Calculated properties

formula & space group & system & functional & remark & result \\
\hline
GaAlBP3 & P3m1, No. 156 & at 8 gigapascals & DFT (PBEsol) & without LO-TO splitting & top zone-centre optical mode 742 cm⁻¹ \\
TaPd2Al & P4/mmm & +2% biaxial strain in the (001) plane & PET-OMat-S (machine-learned potential) & - & mean atomic volume 16 Å³/atom \\